First-principles data

According to PET-OMat-S (machine-learned potential), Zn3N2 (R-3c) has a wavenumber of the lowest-lying optical phonon at the Brillouin zone centre (negative if imaginary) of 74.53 cm⁻¹.

According to r²SCAN+D3(BJ), SbGa3P2As2 (Cm) (remark: doubtful: it includes the strain energy of another functional's geometry) has an E_f of -0.17 eV atom⁻¹.

According to vdW-DF-cx, In2Bi (Fm-3m) (remark: doubtful: differences from other cells or methods may come from unequal k-meshes, smearings or other settings; without LO-TO splitting) has a highest phonon wavenumber at q = 0 (without LO–TO splitting) of 89 cm⁻¹.

At the SevenNet-0 (machine-learned potential) level, Hf4Cr3C2N5 (R3m) (remark: without LO-TO splitting) shows a highest phonon wavenumber at q = 0 (without LO–TO splitting) of 634 cm⁻¹.

According to HSE, PtIn3 (I4/mmm) has a calculated electronic band gap of 0.00 eV.

At the GGA-PBEsol level, VRh (P4/mmm) (+3.38% shear deformation between [110] and [001]) shows a calculated electronic band gap of 0.00 eV.

At the GFN1-xTB (tight binding) level, ordered CGe0.5Si0.5 (R3m) (at p = 2 GPa) shows a calculated electronic band gap of 0.00 eV.

At the DFT-LDA level, CaMgAuSi2 (I-4m2) shows an average volume per atom of 18.4 A^3/atom.

According to rev-vdW-DF2, C4F12O5Sb2 (C2/c) (at p = 3 GPa) has a calculated minimum direct energy gap of 4.152 eV.

According to r²SCAN, CdPo (F-43m) has a Voigt–Reuss–Hill shear modulus of 11.41 GPa, an E_Hill of 30.89 GPa, a stiffness matrix element C11 of 44.17 GPa, a stiffness matrix element C12 of 30.63 GPa, a stiffness matrix element C44 of 16.18 GPa and a Poisson's ratio (Hill) of 0.353.

According to SevenNet-0 (machine-learned potential), BaBi2Al2O7 (R32) (-2% uniaxial strain along [0001]) has an average volume per atom of 18.2 A^3/atom.

According to r²SCANh, NiGaF5 (Immm) (on the lattice of ZnGaF5) has a largest atomic spin magnetic moment of 1.831 Bohr magnetons.

According to r²SCAN, HfTa3Nb4 (I4/mmm) has a N(E) within ~0.4 eV of EF of 1.415 states/eV per atom and a ΔE relative to the P4/mmm configuration of 2.749 meV per atom.

At the HSE level, BaSr2Ti3O9 (P-3m1) shows a calculated electronic band gap of 3.25 eV.

According to vdW-DF2, V2Ir3Zn (P4/mmm) (at p = 1.5 GPa) has a N(E) within ~0.2 eV of EF of 1.062 states/eV per atom.

According to r²SCAN, fcc Fe (Fm-3m) has a unit-cell edge length a of 3.647 Å, a crystal density of 7.644 g/cm3, a mean distance to the closest neighbouring atom of 2.579 Å and a longest Fe bond length in the first coordination shell of 2.579 Å. As measured, it has a = 3.656 Å (γ (fcc)) and a density of 7.65 g/cm³ (γ, fcc, high-temperature phase).